orthorhombic CuSnIrS4 in Imma, hole carriers | HSE06 + SOC | Seebeck coefficient at 300 K and a carrier concentration of 1e+18 cm⁻³: 580 μV/K | Seebeck coefficient at 300 K and a carrier concentration of 1e+19 cm⁻³: 382 μV/K | Seebeck coefficient at 300 K and a carrier concentration of 1e+20 cm⁻³: 193 μV/K | Seebeck coefficient at 300 K and a carrier concentration of 1e+21 cm⁻³: 64 μV/K
Ba3P6O6N8 in P-3, electrons | r2SCAN + SOC | Seebeck coefficient at 300 K and a carrier concentration of 1e+18 cm⁻³: -616 μV/K | Seebeck coefficient at 300 K and a carrier concentration of 1e+19 cm⁻³: -419 μV/K | Seebeck coefficient at 300 K and a carrier concentration of 1e+20 cm⁻³: -235 μV/K | Seebeck coefficient at 300 K and a carrier concentration of 1e+21 cm⁻³: -85 μV/K